| Formula | Symmetry | Case | Method | Remark | Result |
|---|---|---|---|---|---|
| NH$_{3}$(a) + Cl(a) → NH$_{2}$(a) + HCl(a) step at the silicon-terminated (011) plane of the MnP-type phase of RhSi (indexed with b < a < c) | - | - | RPBE//rev-vdW-DF2 | not checked against measurements | ΔE of reaction with adsorbates at infinite separation 1.27 eV |
| amorphous SiO2 with 4.1 Si-CH3 per nm² | - | etch step (*O)3Si(CH3) + HF(g) → (*O)2SiF(CH3) + *OH (HF breaking the Si-O back bond), at the Si that starts bonded to O at 1.62, O at 1.64, O at 1.67 and C at 1.85 Å, whose 1.62 Å bond breaks, 1.45 nm² cell | r²SCAN+rVV10 | one patch of a glass that a learned potential made; one site of one small amorphous model | zero-point contribution to the activation barrier measured from the adsorbed reactant -0.04 eV; ZPE(TS) − ZPE(separated reactants) 0.02 eV; zero-point energy correction to the adsorption energy prior to reaction 0.07 eV |
| EtOH adsorbed on bare AlN(10-10) | - | coverage 1.08 per nm², intact | ωB97M-V//r²SCAN+rVV10 | not checked against measurements; at best metastable, as a reacted form is lower in r2SCAN+rVV10 | adsorption energy, negative when adsorption is favourable -1.77 eV |
| bcc Mg | - | structure optimized with r2SCAN | PBEsol | the lattice has imaginary phonons at 295 K in one or more functionals | ρ₀ × λ, isotropic constant electron mean free path 8.38 ×10⁻¹⁶ Ω m² |
| Si(111), with one H on each top Si atom | - | etch step (*Si)SiF3 + HF(g) + HF(g) → *SiH + HF(g) + SiF4(g) (HF breaking the last Si-Si back bond, with a second HF as the proton's relay; once the site has reacted with 2 HF), 1.15 nm² cell | r²SCAN+rVV10 | - | d(Si–H) of the new bond in the product 1.47 angstrom |
| 4H-SiC | - | N$_{\mathrm{C}}$–V$_{\mathrm{Si}}$, 4H polytype, charge -1, spin 1, on the hexagonal site of C and the quasi-cubic site of Si, about Cs symmetry, nucleus: C with 3 Si at 1.82 to 1.84 Å, with the most spin, mean of 2 alike | PBEsol on HSE06 geometries | - | ¹³C Fermi contact term a 46.4 MHz; anisotropic ¹³C HFC A$_{aniso}$ (A∥ = A$_{iso}$ + 2A_aniso) 21.1 MHz; ∫(ρ↑ − ρ↓) dV over the atom's Voronoi cell 0.495 electrons |
| In$_{3}$Ir | Pnma | r2SCAN-relaxed structure, c < a < b | LAK + Boltzmann transport with a constant mean free path | the same calculation in r2SCAN missed its lab check | apparent carrier density 1/(e·abs(⟨R$_{H}$⟩)) at 295 K 3.11 ×10²² cm⁻³; μ$_{Hall}$/ℓ (T = 295 K, MFP ℓ in nm) 0.893 cm2/V·s |
| a shorted capacitor of tetragonal (P4mm) PbTiO3 (001) between Pt(001) electrodes | - | 17 cation planes thick, ending in PbO, fcc Pt strained to fit the film, abrupt single-domain model, planes counted from the interface that the polarization points away from | r²SCAN+rVV10 | not checked against measurements | Fermi-level density of states of cation layer 7 7.9e-06 per eV per cation; Fermi-level density of states of cation layer 8 2.4e-06 per eV per cation; Fermi-level density of states of cation layer 9 7.6e-07 per eV per cation; Fermi-level density of states of cation layer 10 1.4e-06 per eV per cation; Fermi-level density of states of cation layer 11 2.7e-06 per eV per cation; Fermi-level density of states of cation layer 12 2.3e-05 per eV per cation |
| O interstitial in amorphous In-Ga-Zn-O (In:Ga:Zn = 2:1:3) | - | at a site where it rests at charge 0 as a peroxide ion, with O bonded to Zn at 2.14 Å, In at 2.27 Å, In at 2.34 Å, and O bonded to Zn at 2.06 Å, Zn at 2.07 Å, Ga at 2.23 Å | r2SCAN | a learned potential made the glass; not checked against measurements, and a related check on crystals missed; the RPA puts such levels lower in energy; one site in one model; includes a lasting rearrangement of the glass | (0/2−) level's depth below the conduction band minimum 0.00 eV |
| gas-phase silylation Ru(acac)2(CO)2 + Si2H6 → Ru(SiH3)(acac)(CO)2 + SiH3OC(CH3)(CHC(CH3)(O)) | - | acac: acetylacetonate | transition-state theory with Eckart tunneling on PBE0-D3(BJ)//ωB97X-D3(BJ) | not checked against measurements; part of the path wasn't followed, so the barrier may be higher; a far lower saddle may exist | log10 rate constant (cm3 molecule-1 s-1, 100 °C, high-P limit) -34.3; log10 rate constant (cm3 molecule-1 s-1, 200 °C, high-P limit) -30.3; log10 rate constant (cm3 molecule-1 s-1, 300 °C, high-P limit) -27.6; log10 rate constant (cm3 molecule-1 s-1, 400 °C, high-P limit) -25.7 |
| Pca2_1 HfO$_{2}$ (011) slab in vacuum (8 cation layers) | - | top and bottom surfaces each with 1 NH replacing oxygen per 37 Å² cell, polar direction c | HSE06 on r²SCAN+rVV10 geometries | not checked against measurements; it may have no barrier to the lower form; sensitive to the arrangement of H; only metastable; the k-mesh can miss a band edge | ionization energy I at the face with positive polarization charge 5.48 eV; ionisation energy at the polarisation's negative face 6.85 eV; E$_{vac}$ − E$_{CBM}$ at the positive polar face 1.32 eV; electron affinity (EA) on the face with negative polarisation charge 2.69 eV; calculated band gap (counting any surface states) 4.16 eV |
| bare molybdenum(110) | - | tetrakis(dimethylamido)molybdenum adsorbed on a full inhibitor layer of acetic acid (bound by AcOH → C2H3O* + O* + ½ H2; 3.9 per nm²), surface cell area 1.54 nm² | transition-state theory on optB88-vdW//r²SCAN+rVV10 | not checked against measurements; the adsorbed precursor is ionized, so this holds only at about one per cell; with estimated vibrations | Arrhenius E$_{a}$ for molecular desorption at 250 °C 1.27 eV; log10[k$_{des}$,mol (s⁻¹)] at 150 °C 3.5; log10[k$_{des}$,mol (s⁻¹)] at 250 °C 6.4; log10[k$_{des}$,mol (s⁻¹)] at 350 °C 8.4 |
| tBuOH adsorbed on a free monolayer of MoS2 | - | molecular adsorption, coverage 0.72 nm⁻² | RPBE-D3//r²SCAN+rVV10 | not checked against measurements | adsorption energy, negative when adsorption is favourable -0.34 eV |
| a free-standing (001) film of 6 cation layers cut from anatase (I41/amd) TiO2 | - | 2×2 cell, with 3 H2O taken up on each face per 57 Å² cell | r²SCAN+rVV10 | this method missed its lab check | specific surface energy (mean of both faces, relative to the crystal and free H2O at 0 K) 0.23 J m-2; integral adsorption energy per H$_{2}$O, starting from the uncovered film (negative for exothermic uptake) -1.334 eV |
| bare TiN(100) | - | reaction [C8H10N]* + Ru(EtCp)2 → EtCp* + [C8H10N]Ru(EtCp)* (Ru(EtCp)2 = bis(ethylcyclopentadienyl)ruthenium) at a full inhibitor layer of N,N-dimethylaniline (bound by PhNMe2 → C8H10N* + ½ H2; 2.2 per nm²), 1.78 nm² cell | optB88-vdW//r²SCAN+rVV10 | not checked against measurements; from a constrained structure, not a true saddle; its electronic state is in doubt | E$_{a}$ from the adsorbed state 6.98 eV |
| Sn$_{2}$NiLa | Cmcm | r2SCAN-optimized geometry with lattice parameters a < c < b | r²SCAN+SOC + Boltzmann transport with a constant mean free path | the same calculation in r2SCAN missed its lab check | ordinary Hall coefficient for B ∥ a and ω$_{cτ}$ ≪ 1 at 295 K (R$_{H}$ < 0 for electrons) 6.95 ×10⁻¹⁰ m³/C; ordinary low-field Hall coefficient R$_{H}$ for B ∥ b at 295 K (negative for electrons) 2.27 ×10⁻¹⁰ m³/C; R$_{H}$ (ordinary, B → 0, B ∥ c, T = 295 K, negative if electron-like) 0.408 ×10⁻¹⁰ m³/C; ordinary Hall coefficient R$_{0}$ in the weak-field limit at 295 K, averaged over directions (negative for electron-like carriers) 3.21 ×10⁻¹⁰ m³/C |
| polar orthorhombic (Pca21) ZrO$_{2}$ with Ga on 12.5% of the cation sites and F on 6.25% of the anion sites | - | fully relaxed, one Zr$_{28}$Ga$_{4}$O$_{60}$F$_{4}$ SQS, lowest unconstrained polarization switching pathway found for 32 f.u. | HSE06 on r²SCAN+rVV10 geometries | - | calculated band gap (at the transition state) 5.57 eV |
| adsorbed CH$_{2}$CH(CH$_{2}$)O on Ir(111) | - | - | optB88-vdW//rev-vdW-DF2 | the same calculation in rev-vdW-DF2 missed its lab check | formation energy (gas-phase references: CH$_{4}$, H$_{2}$O, H$_{2}$) 2.41 eV |
| alpha-Si$_{3}$N$_{4}$ | - | Au$_{\mathrm{Si}}$, 6c site, 4-fold coordinated by nitrogen, average site–N distance 1.74 Å | r2SCAN | - | shortest Au–N bond length, q = -3 2.04 angstrom; displacement of Au from the lattice site in charge state -3 0.89 angstrom |
| alpha-Al$_{2}$O$_{3}$ | - | Cr$_{\mathrm{Al}}$, neutral charge state, spin moment 3 μ$_{B}$, defect density 1×10²⁰ cm⁻³ | HSE06 (partly with r²SCAN force constants) + T-matrix and Boltzmann transport | the same calculation in r2SCAN missed its lab check; leaves out scattering by the defect's spin or reorientation | phonon thermal conductivity normal to the c-axis at 300 K 34.9 W m-1 K-1; phonon thermal conductivity parallel to the c-axis at T = 300 K 36.4 W m-1 K-1 |
| a-MoO$_{3}$ with 4.1 OH/nm² (Mo native oxide model) | - | reaction O-H* + Hf(NEtMe)4 → O-Hf(NEtMe)3* + HNEtMe (Hf(NEtMe)4 = tetrakis(ethylmethylamido)hafnium), surface cell area 1.46 nm² | r²SCAN+rVV10 | not checked against measurements; one patch of a glass that a learned potential made | energy of the adsorbed products relative to the separated reactants -2.71 eV; reaction energy between isolated reactants and isolated products -1.94 eV; desorption energy of the gaseous by-product 0.77 eV |
| amorphous In-Ga-Zn oxide (In:Ga:Zn = 2:1:1) | - | O atom (neighbours Zn at 1.97 Å (which has 4 O), In at 2.06 Å (5 O), In at 2.12 Å (5 O)), defect-free, quenched sample 1, 1 eV broadening, energy scale calibrated to ZnO's measured peak | r²SCAN with half a core hole | not checked against measurements; a learned potential made the glass | O K-edge XANES peak height (absolute cross section, peak 1 of 4) 0.93 Mb; O K-edge XANES peak height (absolute cross section, 2nd of 4 peaks) 0.84 Mb; peak absorption cross section σ$_{peak}$ at the oxygen K edge (3rd peak out of 4) 0.90 Mb; σ$_{abs}$ at the 4th of 4 O K-edge maxima 0.42 Mb |
| all-amorphous SiO$_{2}$-on-InGaZnO$_{4}$ stack | - | O atom (bonded to 2 Si at 1.67 to 1.68 Å and 1 In at 2.34 Å; 5.4 Å from the defect's centre; 2.9 Å into the amorphous SiO2 from the interface) at an O vacancy (charge +2; 1.3 Å into the amorphous InGaZnO4 from the interface) in a stack | r²SCAN ΔSCF on HSE06 geometries | atoms' shifts narrowly missed their lab check; one small model of the interface; includes a wider rearrangement of the stack; atoms move off their sites; not converged with the cell's size | ΔBE (O 1s, same atom, with defect minus without) 1.64 eV |
| the gas-phase dissociative electron attachment e⁻ + TaOBr2 → TaBr2 + O⁻ | - | - | ωB97M-V//ωB97X-D3(BJ) | not checked against measurements; a ground state's spin is unsure | thermochemical reaction threshold ΔE(0 K) 6.59 eV |